Crystal	Space group	Case	Functional	Remark	Result
Sc3HfAl8	Cm	neutral Al vacancy (site 2 of 4), 36-atom cell, from the pure elements	r²SCAN+SOC	doubtful: it includes the strain energy of another functional's geometry	formation energy 2.26 eV
trigonal Sr3Ga3Ge2TaO14	P321, #150	Ga-site Si (Si_Ga), 1 out of 6	MACE-MPA-0+D3(BJ) (machine-learned potential)	-	substitution energy -2.20 eV
hexagonal Zr2CoGa3(10-10) surface	P63/mmc, #194	d_slab = 4.5 Å	GGA-PBEsol	-	net magnetic moment 0.18 μB/atom
cubic YZrZn2(110) surface	Fm-3m, #225	d_slab = 7.2 Å	BEEF-vdW	-	calculated band gap 0.00 eV